Simulation summary

| Crystal | Case | Functional | Remark | Smallest bond length d(O–Al) [Å] | Longest O–Al bond [Å] | Bond length between surface O and adsorbate W [Å] | H···A hydrogen-bond length (accepted from O) [Å] |
|---|---|---|---|---|---|---|---|
| hydroxyl-terminated α-Al₂O₃(0001) at a bridging OH coverage of 15.3 nm⁻² | surface O atom (bonded to 2 Al, and to W of the adsorbate; accepting an H bond from O; level with the adsorbate-free surface's top heavy atom) beside the adsorbed product of the step O-H* + W(NtBu)2(NMe2)2 → O-W(NtBu)2(NMe2)* + HNMe2, areal coverage of 0.73 per square nanometer | r²SCAN+rVV10 | the product may have lower forms | 1.80 | 1.90 | 2.00 | 2.17 |